Computed values

We ran DD-PBE0 on HSE06 geometries on a Cu dopant on a Si site in alpha-quartz silicon dioxide (charge 0, spin 3/2, about C2 symmetry, nucleus: Si with 4 O at 1.61 to 1.63 Å, 3.11 Å from the atom with the most spin, mean of 2 alike, the higher in isotropic coupling's size of 2 such) and found that its Voronoi atomic spin population ρ is 0.003 electrons.
When a Sc interstitial in elemental silicon (charge +1, spin 1, about C3v symmetry, nucleus: Si with 4 Si at 2.35 to 2.48 Å and 1 Sc at 2.77 Å, 2.77 Å from the atom with the most spin, mean of 3 alike) is calculated with PBEsol on HSE06 geometries (remark: the ground state is unsure), the Voronoi atomic spin population ρ is 0.062 electrons.